{"formula": "zinc-blende SiGe", "sg": "F-43m, #216", "case": "interstitial chromium atom, an ordered alloy, charge +1, spin 5/2, about Td symmetry, nucleus: Si with 4 Ge at 2.40 Å, 4.62 Å from the atom with the most spin, mean of 12 alike", "xc": "HSE", "remark": "the isotropic part lacks core polarization", "isotropic ²⁹Si hyperfine coupling a [MHz]": -2.46, "axial ²⁹Si hyperfine coupling b (A∥ = a + 2b) [MHz]": -0.20}